Calculated properties

With r2SCAN, we obtain for CaCu2GaF8 (space group C2/m) a bulk modulus K of 73 GPa.

With r2SCAN, we obtain for HgTl (space group Pm-3m, cubic) a bulk modulus K of 31 GPa.

Calculations on MgRh2Sn2 (space group P4/mbm) with r2SCAN yield a bulk modulus K of 133 GPa.

With r2SCAN, we obtain for YWC2 (space group Pnma) a bulk modulus K of 215 GPa.

With r2SCAN, we obtain for Mg12RuZn6 (space group R-3) a bulk modulus K of 53 GPa.

Calculations on Sc3SiSe2 (space group C2/c, monoclinic) with r2SCAN yield a bulk modulus K of 84 GPa.

With r2SCAN+rVV10, we obtain for Ba3Te2S (space group P-3m1) a bulk modulus K of 36 GPa.

Calculations on Li2Pb2CuB4O10 (space group C2/c, monoclinic) with r2SCAN yield a bulk modulus K of 63 GPa.

Calculations on Zr6InBi (space group Amm2) with r2SCAN yield a bulk modulus K of 99 GPa.

Calculations on Sc2Pd4Zn3 (space group C2/m, monoclinic) with r2SCAN yield a bulk modulus K of 132 GPa.

Calculations on CrP2O6 (space group C2/c) with r2SCAN+U yield a bulk modulus K of 48 GPa.

Calculations on WCoPt6 (space group C2/m) with r2SCAN yield a bulk modulus K of 267 GPa.